{"formula": "monoclinic Bi₁₅Te₂₂", "sg": "Cm, monoclinic", "xc": "r2SCAN+rVV10", "remark": "with most of the surface rearranged", "fractional area of the dominant set of symmetry-equivalent faces on the Wulff polyhedron [%]": 71, "elongation of the crystal's equilibrium form": 1.1}
{"formula": "rhombohedral KTi₄O₃N₂", "sg": "R3̄m, rhombohedral", "xc": "r2SCAN+rVV10", "fractional area of the dominant set of symmetry-equivalent faces on the Wulff polyhedron [%]": 44, "elongation of the crystal's equilibrium form": 1, "sphericity of the Wulff shape": 0.78, "formation energy ΔE_f for a 5 nm crystallite [eV atom⁻¹]": -2.342}
{"formula": "tetragonal Ti₅Al₃Bi", "sg": "I4/mmm, tetragonal", "xc": "DFT (r2SCAN)", "fractional area of the dominant set of symmetry-equivalent faces on the Wulff polyhedron [%]": 57, "elongation of the crystal's equilibrium form": 1}
{"formula": "RbAl6Si2F27", "sg": "C2", "xc": "DFT (r2SCAN)", "fractional area of the dominant set of symmetry-equivalent faces on the Wulff polyhedron [%]": 53, "weighted surface energy of the Wulff shape [J m⁻²]": 0.58}